{"compound": "4H-SiC", "space_group": "P63mc", "system": "Zn on Si's site, 4H polytype, hexagonal (h) Si site, neutral, 2 unpaired electrons, 1e20 defects/cm³", "method": "HSE06 (partly with r²SCAN force constants) + T-matrix and Boltzmann transport", "remark": "the same calculation in r2SCAN missed its lab check; leaves out scattering by the defect's spin or reorientation; rough, as its electronic state depends on the k-points", "average rate of phonon scattering by defects at 2 THz from bond-stiffness changes alone [ns⁻¹]": 0.48, "average rate of phonon scattering by defects at 3 THz from bond-stiffness changes alone [ns⁻¹]": 2.7, "average rate of phonon scattering by defects at 4 THz from bond-stiffness changes alone [ns⁻¹]": 10, "average rate of phonon scattering by defects at 6 THz from bond-stiffness changes alone [ns⁻¹]": 120, "average rate of phonon scattering by defects at 8 THz from bond-stiffness changes alone [ns⁻¹]": 140, "average rate of phonon scattering by defects at 12 THz from bond-stiffness changes alone [ns⁻¹]": 130}